Calculated properties

- amorphous In-Ga-Zn oxide (In:Ga:Zn = 4:1:1), In atom (neighbours O at 2.05, 2.07, 2.16, 2.19 and 2.29 Å; nearest metal In at 3.16 Å; 1.97 Å from the defect) at an O vacancy (charge +2; the missing O was bonded to 4 In; nearest metals In at 2.0 Å, In at 2.3 Å, In at 2.5 Å, In at 2.6 Å and In at 3.1 Å): r²SCAN (remark: not checked against measurements; a learned potential made the glass; includes a lasting rearrangement of the glass; without the cell's charged background, about 0.2 eV higher per unit of positive charge; with the core hole its sign may differ) initial-state In 1s core-level binding energy shift relative to the In average in the defect-free film 0.36 eV, initial-state In 1s core-level shift (CLS) from the same atom's binding energy in the pristine structure 0.50 eV
- amorphous In-Ga oxide (In:Ga = 3:1), In atom (bonded to 5 O; 2.92 Å from the defect) at an O vacancy holding two H (charge +2; as one H on metal and a hydroxyl; the missing O was bonded to 3 In and 1 Ga; nearest metals In at 2.1 Å, Ga at 2.2 Å, In at 2.2 Å, In at 2.5 Å and In at 3.4 Å): r²SCAN (remark: not checked against measurements; a learned potential made the glass; without the cell's charged background, about 0.2 eV higher per unit of positive charge; with the core hole its sign may differ) initial-state In 1s core-level binding energy shift relative to the In average in the defect-free film 0.37 eV, initial-state In 1s core-level shift (CLS) from the same atom's binding energy in the pristine structure 0.12 eV
- am-In<sub>2</sub>O<sub>3</sub>, In atom (bonded to 6 O; 3.54 Å from the defect) at interstitial H (charge -1; as a hydroxyl; nearest metals In at 2.6 Å, In at 2.7 Å, In at 2.7 Å, In at 2.9 Å and In at 3.5 Å): r²SCAN (remark: not checked against measurements; a learned potential made the glass; it may ionize in a larger cell; metals trap two of the electrons, and in HSE06 such forms are almost never as stable as charge +1; includes a lasting rearrangement of the glass; without the cell's charged background, about 0.2 eV higher per unit of positive charge; with the core hole its sign may differ) initial-state In 1s core-level binding energy shift relative to the In average in the defect-free film -0.80 eV, initial-state In 1s core-level shift (CLS) from the same atom's binding energy in the pristine structure -0.09 eV
- amorphous oxide with a metal composition of In:Ga:Zn = 10:1:1, In atom (bonded to 5 O and 1 H; to 6 O without the defect; 2.17 Å from the defect) at an O vacancy holding two H (charge 0; as two H on metals; the missing O was bonded to 3 In and 1 Ga; nearest metals Ga at 1.8 Å, In at 2.3 Å, In at 2.4 Å, In at 2.5 Å and In at 3.6 Å): r²SCAN (remark: not checked against measurements; a learned potential made the glass; includes a lasting rearrangement of the glass; with the core hole its sign may differ) initial-state In 1s core-level binding energy shift relative to the In average in the defect-free film 0.00 eV, initial-state In 1s core-level shift (CLS) from the same atom's binding energy in the pristine structure 0.21 eV
- amorphous oxide of In and Ga in the atomic ratio 2:1, In atom (bonded to 6 O; 2.93 Å from the defect) at interstitial H (charge +1; as a hydroxyl; nearest metals In at 2.5 Å, Ga at 2.6 Å, In at 2.6 Å, Ga at 2.8 Å and In at 2.8 Å): r²SCAN (remark: not checked against measurements; a learned potential made the glass; without the cell's charged background, about 0.2 eV higher per unit of positive charge; with the core hole its sign may differ) initial-state In 1s core-level binding energy shift relative to the In average in the defect-free film -0.26 eV, initial-state In 1s core-level shift (CLS) from the same atom's binding energy in the pristine structure 0.02 eV
- amorphous oxide with a metal composition of In:Ga:Zn = 2:3:1, In atom (neighbours O at 2.07, 2.08, 2.23, 2.23, 2.29 and 2.32 Å; nearest metal Ga at 3.00 Å; 2.61 Å from the defect) at interstitial H (charge +1; as a hydroxyl; nearest metals Ga at 2.5 Å, In at 2.6 Å, In at 2.6 Å, In at 2.8 Å and Zn at 3.2 Å): r²SCAN (remark: not checked against measurements; a learned potential made the glass; includes a lasting rearrangement of the glass; without the cell's charged background, about 0.2 eV higher per unit of positive charge; with the core hole its sign may differ) initial-state In 1s core-level binding energy shift relative to the In average in the defect-free film 0.07 eV, initial-state In 1s core-level shift (CLS) from the same atom's binding energy in the pristine structure 0.29 eV
- amorphous oxide with a metal composition of In:Ga:Zn = 3:1:1, In atom (bonded to 5 O; 3.74 Å from the defect) at an O vacancy with one H 3.9 Å away (charge -1; as H on metal; the missing O was bonded to 2 In and 1 Zn; the metals nearest to the vacant site are Ga at 1.1 Å, Zn at 1.8 Å, Zn at 2.0 Å, In at 3.3 Å and Zn at 3.4 Å): r²SCAN (remark: not checked against measurements; a learned potential made the glass; it may ionize in a larger cell; metals trap two of the electrons, and in HSE06 such forms are almost never as stable as charge +1; without the cell's charged background, about 0.2 eV higher per unit of positive charge; with the core hole its sign may differ) initial-state In 1s core-level binding energy shift relative to the In average in the defect-free film -0.12 eV, initial-state In 1s core-level shift (CLS) from the same atom's binding energy in the pristine structure -0.01 eV
- amorphous oxide with a metal composition of In:Ga:Zn = 2:1:2, In atom (bonded to 5 O; to 6 O without the defect; 3.08 Å from the defect) at interstitial H (charge -1; as H on metal; nearest metals Zn at 1.6 Å, Ga at 1.8 Å, In at 2.8 Å, In at 3.1 Å and In at 3.3 Å): r²SCAN (remark: not checked against measurements; a learned potential made the glass; usually not the lowest form at this charge; without the cell's charged background, about 0.2 eV higher per unit of positive charge; with the core hole its sign may differ) initial-state In 1s core-level binding energy shift relative to the In average in the defect-free film -0.23 eV, initial-state In 1s core-level shift (CLS) from the same atom's binding energy in the pristine structure 0.04 eV
- amorphous In-Ga-Zn oxide (In:Ga:Zn = 2:1:3), In atom (bonded to 6 O; to 5 O without the defect; 3.92 Å from the defect) at interstitial H (charge -1; as H on metal; nearest metals Zn at 1.5 Å, Zn at 1.8 Å, Zn at 1.9 Å, Zn at 2.9 Å and Zn at 3.4 Å): r²SCAN (remark: not checked against measurements; a learned potential made the glass; usually not the lowest form at this charge; includes a lasting rearrangement of the glass; without the cell's charged background, about 0.2 eV higher per unit of positive charge; with the core hole its sign may differ) initial-state In 1s core-level binding energy shift relative to the In average in the defect-free film -0.67 eV, initial-state In 1s core-level shift (CLS) from the same atom's binding energy in the pristine structure -0.79 eV
- amorphous oxide with a metal composition of In:Ga:Zn = 2:1:1, In atom (bonded to 6 O; 3.96 Å from the defect) at interstitial H (charge +1; as a hydroxyl; nearest metals Zn at 2.5 Å, In at 2.6 Å, Zn at 2.7 Å, Ga at 2.9 Å and Zn at 2.9 Å): r²SCAN (remark: not checked against measurements; a learned potential made the glass; includes a lasting rearrangement of the glass; without the cell's charged background, about 0.2 eV higher per unit of positive charge; with the core hole its sign may differ) initial-state In 1s core-level binding energy shift relative to the In average in the defect-free film -0.32 eV, initial-state In 1s core-level shift (CLS) from the same atom's binding energy in the pristine structure -0.04 eV
- amorphous oxide with a metal composition of In:Ga:Zn = 1:3:2, In atom (bonded to 6 O; 3.80 Å from the defect) at an O vacancy (charge +2; the missing O was bonded to 1 In, 2 Ga and 1 Zn; nearest metals In at 2.1 Å, Zn at 2.3 Å, Ga at 2.4 Å, Ga at 2.4 Å and In at 2.8 Å): r²SCAN (remark: not checked against measurements; a learned potential made the glass; without the cell's charged background, about 0.2 eV higher per unit of positive charge; with the core hole its sign may differ) initial-state In 1s core-level binding energy shift relative to the In average in the defect-free film -0.08 eV, initial-state In 1s core-level shift (CLS) from the same atom's binding energy in the pristine structure 0.05 eV
- amorphous oxide of In and Zn in the atomic ratio 2:1, In atom (with a share of the trapped electrons; neighbours O at 2.18, 2.18 and 2.21 Å; nearest metal Zn at 2.76 Å; 2.22 Å from the defect) at an O vacancy (charge 0; the missing O was bonded to 1 In and 3 Zn; nearest metals Zn at 1.9 Å, In at 2.2 Å, Zn at 2.3 Å, Zn at 2.3 Å and In at 3.3 Å): r²SCAN (remark: not checked against measurements; a learned potential made the glass; includes a lasting rearrangement of the glass; with the core hole its sign may differ) initial-state In 1s core-level binding energy shift relative to the In average in the defect-free film 0.53 eV, initial-state In 1s core-level shift (CLS) from the same atom's binding energy in the pristine structure 0.41 eV
- amorphous oxide of In and Zn in the atomic ratio 5:1, In atom (bonded to 6 O; 3.09 Å from the defect) at interstitial H (charge -1; as H on metal; nearest metals In at 1.9 Å, In at 1.9 Å, In at 3.1 Å, In at 3.3 Å and Zn at 3.4 Å): r²SCAN (remark: not checked against measurements; a learned potential made the glass; usually not the lowest form at this charge; without the cell's charged background, about 0.2 eV higher per unit of positive charge; with the core hole its sign may differ) initial-state In 1s core-level binding energy shift relative to the In average in the defect-free film -0.08 eV, initial-state In 1s core-level shift (CLS) from the same atom's binding energy in the pristine structure 0.01 eV
- amorphous oxide with a metal composition of In:Ga:Zn = 1:4:1, In atom (bonded to 4 O; 3.34 Å from the defect) at an O vacancy (charge 0; the missing O was bonded to 3 Ga; nearest metals Ga at 2.2 Å, Ga at 2.3 Å, Ga at 2.3 Å, Zn at 2.8 Å and Ga at 3.1 Å): r²SCAN (remark: not checked against measurements; a learned potential made the glass; includes a lasting rearrangement of the glass; with the core hole its sign may differ) initial-state In 1s core-level binding energy shift relative to the In average in the defect-free film 0.17 eV, initial-state In 1s core-level shift (CLS) from the same atom's binding energy in the pristine structure -0.24 eV
- amorphous oxide with a metal composition of In:Ga:Zn = 1:1:4, In atom (bonded to 5 O; to 6 O without the defect; 3.41 Å from the defect) at interstitial H (charge -1; as a hydroxyl; nearest metals Zn at 2.4 Å, Ga at 2.6 Å, Zn at 2.6 Å, Ga at 2.7 Å and Zn at 2.8 Å): r²SCAN (remark: not checked against measurements; a learned potential made the glass; the structure isn't a minimum in HSE06; it may ionize in a larger cell; metals trap two of the electrons, and in HSE06 such forms are almost never as stable as charge +1; includes a lasting rearrangement of the glass; without the cell's charged background, about 0.2 eV higher per unit of positive charge; with the core hole its sign may differ) initial-state In 1s core-level binding energy shift relative to the In average in the defect-free film 0.25 eV, initial-state In 1s core-level shift (CLS) from the same atom's binding energy in the pristine structure -0.11 eV
- amorphous InGaZnO<sub>4</sub> with a low mass density of 5.24 g cm⁻³, In atom (bonded to 5 O; 3.42 Å from the defect) at interstitial H (charge +1; as a hydroxyl; nearest metals Zn at 2.5 Å, Zn at 2.6 Å, Ga at 3.3 Å, Zn at 3.4 Å and In at 3.4 Å): r²SCAN (remark: not checked against measurements; a learned potential made the glass; includes a lasting rearrangement of the glass; without the cell's charged background, about 0.2 eV higher per unit of positive charge; with the core hole its sign may differ) initial-state In 1s core-level binding energy shift relative to the In average in the defect-free film 0.05 eV, initial-state In 1s core-level shift (CLS) from the same atom's binding energy in the pristine structure -0.02 eV
- amorphous oxide with a metal composition of In:Ga:Zn = 1:2:1, In atom (neighbours O at 2.04, 2.12, 2.15, 2.17 and 2.19 Å; nearest metal Ga at 3.06 Å), defect-free, quenched sample 8: r²SCAN (remark: not checked against measurements; a learned potential made the glass) initial-state In 1s core-level binding energy shift relative to the In average in the defect-free film 0.38 eV
- amorphous oxide of In and Zn in the atomic ratio 1:1, In atom (bonded to 6 O; 3.55 Å from the defect) at an O vacancy holding two H (charge 0; as two H on metals; the missing O was bonded to 2 In and 2 Zn; nearest metals Zn at 2.0 Å, In at 2.1 Å, Zn at 2.5 Å, In at 2.7 Å and In at 3.4 Å): r²SCAN (remark: not checked against measurements; a learned potential made the glass; the structure isn't a minimum in HSE06; with the core hole its sign may differ) initial-state In 1s core-level binding energy shift relative to the In average in the defect-free film 0.35 eV, initial-state In 1s core-level shift (CLS) from the same atom's binding energy in the pristine structure -0.15 eV
- amorphous oxide of In and Ga in the atomic ratio 1:1, In atom (bonded to 6 O; 3.82 Å from the defect) at an O vacancy (charge +2; the missing O was bonded to 3 In and 1 Ga; nearest metals In at 2.3 Å, Ga at 2.4 Å, In at 2.6 Å, In at 2.8 Å and In at 3.8 Å): r²SCAN (remark: not checked against measurements; a learned potential made the glass; without the cell's charged background, about 0.2 eV higher per unit of positive charge; with the core hole its sign may differ) initial-state In 1s core-level binding energy shift relative to the In average in the defect-free film 0.04 eV, initial-state In 1s core-level shift (CLS) from the same atom's binding energy in the pristine structure 0.06 eV
- amorphous oxide with a metal composition of In:Ga:Zn = 3:1:2, In atom (neighbours O at 2.05, 2.16, 2.23 and 2.23 Å; H at 1.87 Å; nearest metal Zn at 3.13 Å; 1.87 Å from the defect) at an O vacancy with one H 3.6 Å away (charge -1; as H on metal; the missing O was bonded to 3 In and 1 Ga; the metals nearest to the vacant site are Zn at 1.5 Å, Ga at 1.6 Å, In at 2.5 Å, Zn at 2.8 Å and Zn at 3.5 Å): r²SCAN (remark: not checked against measurements; a learned potential made the glass; it may ionize in a larger cell; metals trap two of the electrons, and in HSE06 such forms are almost never as stable as charge +1; without the cell's charged background, about 0.2 eV higher per unit of positive charge; with the core hole its sign may differ) initial-state In 1s core-level binding energy shift relative to the In average in the defect-free film 0.17 eV, initial-state In 1s core-level shift (CLS) from the same atom's binding energy in the pristine structure -0.16 eV
- amorphous oxide of In and Zn in the atomic ratio 1:2, In atom (bonded to 6 O; to 5 O without the defect; 3.68 Å from the defect) at an O vacancy with one H 3.9 Å away (charge -1; as H on metal; the missing O was bonded to 1 In and 3 Zn; the metals nearest to the vacant site are In at 1.7 Å, Zn at 1.8 Å, In at 2.4 Å, In at 2.5 Å and Zn at 3.2 Å): r²SCAN (remark: not checked against measurements; a learned potential made the glass; it may ionize in a larger cell; metals trap two of the electrons, and in HSE06 such forms are almost never as stable as charge +1; includes a lasting rearrangement of the glass; without the cell's charged background, about 0.2 eV higher per unit of positive charge; with the core hole its sign may differ) initial-state In 1s core-level binding energy shift relative to the In average in the defect-free film 0.30 eV, initial-state In 1s core-level shift (CLS) from the same atom's binding energy in the pristine structure -0.22 eV
- amorphous oxide with a metal composition of In:Ga:Zn = 5:1:6, In atom (bonded to 5 O; 3.86 Å from the defect) at interstitial H (charge +1; as a hydroxyl; nearest metals Zn at 2.4 Å, Ga at 2.6 Å, Zn at 2.6 Å, Zn at 2.7 Å and In at 2.8 Å): r²SCAN (remark: not checked against measurements; a learned potential made the glass; without the cell's charged background, about 0.2 eV higher per unit of positive charge; with the core hole its sign may differ) initial-state In 1s core-level binding energy shift relative to the In average in the defect-free film 0.13 eV, initial-state In 1s core-level shift (CLS) from the same atom's binding energy in the pristine structure 0.03 eV
- amorphous oxide with a metal composition of In:Ga:Zn = 3:2:1, In atom (bonded to 6 O; 3.49 Å from the defect) at an O vacancy holding one H (charge +1; as H on metal; the missing O was bonded to 1 In, 2 Ga and 1 Zn; nearest metals Ga at 1.9 Å, In at 2.4 Å, Zn at 2.5 Å, Ga at 2.6 Å and Ga at 3.5 Å): r²SCAN (remark: not checked against measurements; a learned potential made the glass; without the cell's charged background, about 0.2 eV higher per unit of positive charge; with the core hole its sign may differ) initial-state In 1s core-level binding energy shift relative to the In average in the defect-free film 0.27 eV, initial-state In 1s core-level shift (CLS) from the same atom's binding energy in the pristine structure 0.10 eV
- amorphous oxide of In and Ga in the atomic ratio 1:2, In atom (bonded to 6 O; 3.90 Å from the defect) at an O vacancy (charge +2; the missing O was bonded to 2 Ga; nearest metals Ga at 1.9 Å, Ga at 2.7 Å, Ga at 2.8 Å, In at 2.8 Å and Ga at 3.1 Å): r²SCAN (remark: not checked against measurements; a learned potential made the glass; without the cell's charged background, about 0.2 eV higher per unit of positive charge; with the core hole its sign may differ) initial-state In 1s core-level binding energy shift relative to the In average in the defect-free film 0.39 eV, initial-state In 1s core-level shift (CLS) from the same atom's binding energy in the pristine structure -0.13 eV
- amorphous oxide of In and Zn in the atomic ratio 1:3, In atom (bonded to 5 O; 3.45 Å from the defect) at an O vacancy with one H 2.5 Å away (charge -1; as H on metal; the missing O was bonded to 1 In and 3 Zn; the metals nearest to the vacant site are Zn at 1.5 Å, Zn at 1.7 Å, In at 2.1 Å, Zn at 2.1 Å and Zn at 3.1 Å): r²SCAN (remark: not checked against measurements; a learned potential made the glass; it may ionize in a larger cell; metals trap two of the electrons, and in HSE06 such forms are almost never as stable as charge +1; without the cell's charged background, about 0.2 eV higher per unit of positive charge; with the core hole its sign may differ) initial-state In 1s core-level binding energy shift relative to the In average in the defect-free film -0.29 eV, initial-state In 1s core-level shift (CLS) from the same atom's binding energy in the pristine structure -0.10 eV